Calculated properties

## fluorinated (-111) face of monoclinic-phase HfO$_2$ carrying 18.3 fluorine atoms per square nanometer, O atom (bonded to C) of intact adsorbed CoCp(CO)2, coverage 0.76 per nm²
PBEsol ΔSCF on r²SCAN+rVV10 geometries results
remark: its lab check passed, but had no case like this; the surface is metastable, as it has a lower form; a bond of the surface opens
binding energy E$_b$ of the oxygen 1s level with respect to the vacuum level of the surface without adsorbates (calibrated to one measured line): 539.40 eV
O 1s CLS relative to the substrate component: 1.57 eV

## molybdenum disilicide (space group I4/mmm), 0.2 at.% excess Mo
r²SCAN + transition-state theory with r²SCAN vibrations results
remark: this method missed its lab check on diffusion in compounds; a lower path may exist; uses lower magnetic states in which it wasn't relaxed; may not be converged with the cell's size
Arrhenius activation energy of the c-axis mass-transport diffusion coefficient of complete formula units (not a tracer coefficient) at 300 °C: 3.23 eV
log10 D$_c$ of whole formula units (D$_c$ in cm²/s, net transport along c, not tracer) at 100 °C: -46.9
log10 D$_c$ of whole formula units (D$_c$ in cm²/s, net transport along c, not tracer) at 300 °C: -31.7
log10 D$_c$ of whole formula units (D$_c$ in cm²/s, net transport along c, not tracer) at 400 °C: -27.4
D$_0$ for net transport of whole formula units (not tracer), ∥ c: 0.0006 cm²/s
diffusional activation volume, net transport of stoichiometric formula units rather than tracer, c direction: 0.28 atomic volumes

## added Ta atom in a-Ru$_{50}$Ti$_{50}$, relaxed from the largest voids, mean over sites
RPBE on r²SCAN geometries results
remark: not checked against measurements; a learned potential made the glass
formation energy in the Ta-rich limit (bulk Ta reference): 0.59 eV
saddle-point solution energy of the lowest-barrier hop vs. bulk Ta: 1.61 eV

## wurtzite Al$_{0.67}$Sc$_{0.33}$N(0001) capacitor with short-circuited Pt(111) electrodes, 8 cation planes thick, ordered alloy with zigzag chains of the rarer cation, fcc Pt strained to fit the film, abrupt single-domain model, with Hf in place of all the outermost cations at its top interface, polarized toward the top interface
r²SCAN+rVV10 results
remark: not checked against measurements
internal electric field along the film normal (positive along the polarization): -3.3 MV/cm